Crystal	Symmetry	System	Functional	Remark	Isotropic hyperfine interaction with the oxygen-17 nucleus [MHz]	Electron–nuclear dipolar coupling constant T for ¹⁷O (A∥ = A_iso + 2T) [MHz]	¹⁷O nuclear quadrupole coupling e²Qq/h [MHz]	Atomic spin population (Voronoi partitioning) [electrons]
MgO	Fm-3m	Co on Mg's site, charge +2, spin 1/2, about D3d symmetry, nucleus: O with 6 Mg at 2.09 to 2.12 Å, 3.62 Å from the atom with the most spin, mean of 2 alike	DD-PBE0 on HSE06 geometries	-	-1.26	-0.52	-0.07	0.002
baddeleyite (ZrO2)	-	Pd incorporated on the Zr sublattice (Pd_Zr), charge +2, spin 1, about C1 symmetry, nucleus: O with 4 Zr at 2.16 to 2.33 Å, 3.99 Å from the atom with the most spin	PBEsol on HSE06 geometries	a lower, rearranged state exists	-2.25	-2.85	-0.76	0.034